{"formula": "3C-CSi", "sg": "No. 216", "case": "B at the C position, 1-in-27 replacement", "xc": "GGA-PBE", "remark": "doubtful: it includes the strain energy of another functional's geometry", "energy of substitution [eV]": 2.24}
{"formula": "Ge2Sn3", "sg": "No. 12", "case": "Bi at the Ge position (site 1 of 2), 1-in-12 replacement", "xc": "GGA-PBEsol", "energy of substitution [eV]": 0.15}
{"formula": "fluorite-type Al2Pt", "sg": "No. 225", "case": "Pb at the Al position, 1-in-16 replacement", "xc": "PET-OMat-S (machine-learned potential)", "energy of substitution [eV]": 1.89}
{"formula": "CaLa2S4", "sg": "No. 122", "case": "Na at the Ca position, 1-in-4 replacement", "xc": "SCAN", "remark": "doubtful: it includes the strain energy of another functional's geometry", "energy of substitution [eV]": 3.42}